First-principles data

Formula & System & Method & Remark & Segregation energy at the preferred site with respect to the substitutional position in bulk Al (negative = exothermic) [eV] \\
\hline
Cu at the Σ5 symmetric tilt grain boundary on the (210) plane with [001] tilt axis in fcc Al & solute coverage of one atom per 0.89 nm² & RPBE & the same calculation in r2SCAN missed its lab check & -0.47 \\